Simulation summary

Crystal & Symmetry & System & Theory & Result \\
\hline
PRh2 & Fm-3m, no. 225 & - & DFT (PBEsol) & electronic DOS in a window of about ±0.2 eV centered on the Fermi energy 0.310 states/eV per atom; Fermi-surface average of v_F 8.757 10⁵ m/s \\
CaLiP & P-62m, no. 189 & - & DFT (r2SCAN) & formation energy -1.19 eV atom⁻¹ \\
VWO5 & I4mm & - & DFT (r2SCAN) & formation energy -2.23 eV atom⁻¹ \\
ordered Cd0.5Mg0.5S0.5Se0.5 & P3m1, no. 156 & - & DFT (PBEsol) & mean atomic volume 25.4 Å³/atom \\
BiKO2 & R-3m, no. 166 & - & DFT (r2SCAN) & a-axis length 3.592 Å; unit-cell edge length c 18.71 Å; density 6.676 g/cm3; mean nearest-neighbour (NN) spacing 2.518 Å; smallest first-neighbour distance of potassium 2.778 Å; largest K–ligand distance in the first coordination shell 2.778 Å \\
Pb2SnSr & P4/mmm, no. 123 & - & DFT (PBE) & mean atomic volume 31.2 Å³/atom \\
InMn2NaSe4 & I-42m, no. 121 & - & r2SCAN+rVV10 & CBM effective mass 0.35 m0 \\
AgCuInRh & Pmmm, no. 47 & - & DFT (PBEsol) & calculated bandgap 0.00 eV \\
TaTe2 & - & ultrathin sheet & DFT (LDA) & work function Φ 5.16 eV \\
GeNi4O8V & Imm2, no. 44 & - & DFT (r2SCAN) & calculated k-mesh bandgap (can be wider than the actual bandgap, values under 0.1 eV given as 0) 0.35 eV \\
CoO2Zn & P3m1, no. 156 & magnetic ordering: ferromagnetic & DFT (PBEsol) & formation energy -1.03 eV atom⁻¹ \\
INdO & P4/nmm, no. 129 & at 4 GPa & PBE+D3(BJ) & magnetic moment 1.00 μB/atom \\
NaSrCo2F7 & Imma & - & DFT (r2SCAN) & maximum spin magnetic moment on a single atom 2.760 Bohr magnetons \\
Al4As7Ga3 & R3m, no. 160 & R3m configuration, 14% heteroatomic pairs & DFT (PBE) & formation energy -0.43 eV atom⁻¹ \\
OSn & - & ultrathin sheet & DFT (r2SCAN) & ionization potential (IP) 5.69 eV \\
TaNbIr2 & P4/mmm & +1.6% biaxial strain in the (001) plane, other dimensions held & DFT (r2SCAN) & electronic DOS in a window of about ±0.2 eV centered on the Fermi energy 0.795 states/eV per atom; energy difference ΔE with respect to the unstrained lattice 15.00 meV per atom; direction-averaged in-plane stress σ_ip (positive for tension) 9.479 GPa \\